Yb2SO (space group P4/mmm, No. 123) / revTPSS / energy of mixing from YbO and YbS in the Fm-3m structure: 357.2 meV/atom